DFT results

| Compound | Space group | Theory | Highest principal lattice thermal conductivity (LTC) at 300 K from an r2SCAN phonon BTE calculation [W/(m·K)] |
|---|---|---|---|
| Mg₂CdSe₃ | Cc | r²SCAN+rVV10 | 5.75 |
| RbLiCdTe₂ | I4̄m2 | r²SCAN+rVV10 | 1.30 |
| MgCd4Se5 | I-4 | r²SCAN+rVV10 | 4.53 |
| Bi₂Te₂S | R3̄m | r²SCAN+rVV10 | 2.87 |